First-principles data

Crystal  Space group  Case  measured  Method  Remark  Result
AuPd3Zn  C2/c, monoclinic  -  -  BLYP  doubtful: it includes the strain energy of another functional's geometry  energy of formation -0.22 eV per atom
NiAu4Ag  P4/mmm  (110) surface, 8.1 Å film  -  LDA  doubtful: it includes the strain energy of another functional's geometry  surface energy 1.85 J/m²
ordered La4As2.5P0.5  I-4, tetragonal  -  -  TM  -  density of states within about 0.4 eV of the Fermi level 0.850 states/eV per atom
Ba3CaNi  R-3m, rhombohedral  Fe substitutional on Ni, substituted fraction x = 1/7  -  PBEsol  -  density of states within about 0.4 eV of the Fermi level 0.940 states/eV per atom; spin polarisation near the Fermi level -6.02 %; net spin moment of the cell 1.774 μB; largest spin moment on one atom 2.388 μB
TiZrCN  P4mm  -  -  WC  -  density of states within about 0.4 eV of the Fermi level 0.264 states/eV per atom
OTeZr  P4/nmm, tetragonal  -  -  HSE06+D3  -  volume 19.8 Å³ per atom
Pb2S3Sn  Pmmn, orthorhombic  (010)-oriented surface, 18.6 Å slab  -  PBEsol  -  ionization potential 4.14 eV
AsBa2Pt6Si  R-3m, rhombohedral  (11-20)-oriented surface, 13.4 Å slab  -  HISS  -  density of states within about 0.2 eV of the Fermi level 0.116 states/eV per atom
Al5MnPd4  P4/mmm, tetragonal  (101)-oriented surface, 11.8 Å slab  -  r2SCAN  -  computed band gap 0.00 eV
Sc2SiZn2  C2/m, monoclinic  -  -  r2SCAN  -  lattice constant a 4.179 Å; lattice constant b 12.98 Å; lattice constant c 3.135 Å; density 4.858 g/cm³; mean distance to the nearest neighbour 2.641 Å; mean distance from Si to its 2 nearest neighbours 2.597 Å
Co3Ru  P-3m1, trigonal  (10-10)-oriented surface, 4.4 Å slab  -  HSE06  -  work function 4.61 eV
Zr2AuAg  I4/mmm  -  -  PET-MAD-S 1.6 (machine-learned potential)  -  energy of formation -0.27 eV per atom
CePd2Ge2  I4/mmm  neutral Ce vacancy, 25-atom cell  -  PBEsol  -  net spin moment of the cell 2.797 μB; largest spin moment on one atom 0.588 μB
Al5CuNi2Ti2  P4/mbm, tetragonal  (100)-oriented surface, 13.0 Å slab  -  PBEsol  -  surface energy 2.10 J/m²
MgLaSc2Pd4  R-3m  (11-20) surface, 6.8 Å film  -  HSE06  -  work function 3.49 eV
B1 lead telluride  -  (110)-oriented surface, 6.8 Å slab  bulk PbTe (Fm-3m): band gap 0.31 eV (direct)  LDA  -  computed band gap 0.00 eV
LiBS2 (lithium metathioborate)  I-42d, tetragonal  -  -  r2SCAN  -  hole mass (harmonic mean over directions) 0.495 m_e
6R-calcium disilicide  R-3m, rhombohedral  Sr substitutional on Ca, substituted fraction x = 1/8  -  PBEsol  -  density of states within about 0.4 eV of the Fermi level 0.195 states/eV per atom
AlNiRu2Ti2  P3m1, trigonal  -  -  HSE06  -  density of states within about 0.4 eV of the Fermi level 0.637 states/eV per atom
NaGaO2 (sodium gallate)  Pna2_1, orthorhombic  (010)-oriented surface, 7.2 Å slab  -  GW (G0W0@PBE)  -  computed band gap 5.27 eV
Ti2NbCo  -  (110) film, about 8 Å thick (on the ordered crystal's own axes), with Ni for the outermost Co  -  BEEF-vdW  -  density of states within about 0.2 eV of the Fermi level 1.330 states/eV per atom
Al2NP  Pmc21  (110) surface, 12.0 Å film  -  PBEsol  -  surface energy 0.92 J/m²
γ-palladium(II) chloride  -  two-dimensional crystal, 4 monolayers  -  HSE06  -  computed band gap 2.12 eV
SnS2  I41/amd  Pd substituting for Sn, 1 in 8  -  r2SCAN  -  substitution energy 0.63 eV
Al3As4Ga2P  Imm2, orthorhombic  neutral Al on the Ga site (next to 4 As), 30-atom supercell, referenced to the pure elements  -  MACE-MPA-0 (machine-learned potential)  -  defect formation energy -0.27 eV
InMnPd6  P4/mmm, tetragonal  neutral vacant Mn site, 32-atom host supercell  -  PBEsol+DMFT  -  largest lasting moment of a d shell in the paramagnet 4.089 μB; largest instantaneous moment of a d shell 4.171 μB
Ca2BiTaO6  R-3  neutral O vacancy, 30-atom cell, from the pure elements  -  HSE06  doubtful: the cells may differ in a second way, such as a distortion that only some of them made, so their differences needn't come from the stated change  defect formation energy 4.18 eV
HfNb2Si2  P4/mbm, tetragonal  -  -  r2SCAN  -  lattice constant a 6.852 Å; lattice constant c 3.493 Å; density 8.515 g/cm³; mean distance to the nearest neighbour 2.564 Å; shortest distance between two atoms 2.418 Å
Ir2RhTe6  C2/m, monoclinic  (110)-oriented surface, 7.9 Å slab  -  PBEsol  -  work function 4.93 eV
Au2BiIn2Sn  R3m, rhombohedral  (11-20)-oriented surface, 4.6 Å slab  -  r2SCAN  -  computed band gap 0.00 eV
Ni5Cu6  C2/m  -  -  PBEsol  -  volume 10.8 Å³ per atom
O6PtSr3Zn  R-3c, rhombohedral  Rh substitutional on Pt, substituted fraction x = 1/4  -  r2SCAN  -  net spin moment of the cell 1 μB; largest spin moment on one atom 0.585 μB